crystal	system	theory	remark	energy of the atom in the third layer under a dimer row relative to the ninth layer [eV]
clean Si(001)-(2×1) with a top layer of P	neutral N atom on Si's site, cell cross-section 2.36 nm² parallel to the surface	HSE06-D3(BJ)//r²SCAN+rVV10	r2SCAN+rVV10 missed its lab check; includes a rearrangement of the surface; its electronic state is in doubt	-1.00
clean silicon (001) 2×1 surface under an equibiaxial in-plane strain of +1.5%	neutral Pb atom on Si's site, cell cross-section 2.44 nm² parallel to the surface	RPBE//r²SCAN+rVV10	r2SCAN+rVV10 missed its lab check; includes a rearrangement of the surface	-0.22